First-principles data

[r²SCAN+rVV10] low-cristobalite SiO2(101) carrying 4.9 single (Q³) SiOH groups per 100 Å², reaction O-H* + Ti(C5Me5)(OMe)3 → O-Ti(OMe)3* + C5Me5H (first ligand exchange), simulation cell of area 1.63 nm²: H-C distance at the transition state (a bond that the reaction forms) = 1.28 Å, Ti-O distance at the transition state (a bond that the reaction forms) = 2.12 Å, O-H distance at the transition state (a bond that the reaction breaks) = 1.37 Å, Ti-C distance at the transition state (a bond that the reaction breaks, shortest of 5) = 2.52 Å, Ti-C distance at the transition state (a bond that the reaction breaks, longest of 5) = 2.56 Å, lower bound on the transition state's imaginary frequency = 577 cm-1